lanthanum dysprosium copper silicide (LaDyCu2Si2) (P-3m1) | HSE06 | net magnetization: 0.79 μB/atom
C6H10S2 (P2_1/c), -1.5% equibiaxial strain in (001) | HISS | calculated min. direct gap: 5.224 eV | hole conductivity effective mass (directional harmonic mean): 1.266 m_e
TiCo3B2 (P6/mmm) | PET-OMat-S (machine-learned potential) | E_form: -0.48 eV per atom
Ga4Al3P4As3 (R3m) | PET-OMAD-S (machine-learned potential) | bulk modulus B: 74 GPa
VTa8 (I4/mmm) | PBEsol | calculated density: 16.07 g/cm3 | mean nearest-neighbour distance: 2.783 angstrom | length of lattice vector a: 9.757 angstrom | c lattice constant: 3.252 angstrom | average Ta-site bond length (8 nearest neighbors): 2.824 angstrom
ordered RuAsTe0.5Se0.5 (P-1), under 6 GPa pressure | PET-MAD-S 1.6 (machine-learned potential) | volume per atom: 18.2 Å³ per atom
CaEuMg4Cu4 intermetallic (P-1) | PBEsol | calculated density: 4.315 g/cm3 | mean nearest-neighbour distance: 2.650 angstrom | length of lattice vector a: 5.539 angstrom | b-axis length: 6.570 angstrom | c lattice constant: 6.572 angstrom | average Eu-site bond length (6 nearest neighbors): 3.028 angstrom
ordered Ta0.5Nb0.5Co2Al (P4/mmm) | SevenNet-l3i5 (machine-learned potential) | lowest zone-centre optic mode frequency (negative when imaginary): -42.71 cm⁻¹
manganese osmium germanide (Mn4OsGe) (Cmmm) | PBEsol (remark: doubtful) | calculated density: 11.20 g/cm3 | mean nearest-neighbour distance: 2.484 angstrom | length of lattice vector a: 3.652 angstrom | b-axis length: 10.80 angstrom | c lattice constant: 3.631 angstrom | average Os-site bond length (12 nearest neighbors): 2.603 angstrom
yttrium iridium oxide (Y6IrO12) (R-3) | LAK | calculated band gap: 1.30 eV
CuAg intermetallic (Pmma) | EAM (force field) | bulk modulus B: 114 GPa
uranium copper phosphide (UCu2P2) (P-3m1), under biaxial strain of +2.25% in the (10-10) plane, other dimensions fixed | HSE06 | net magnetization: 0.40 μB/atom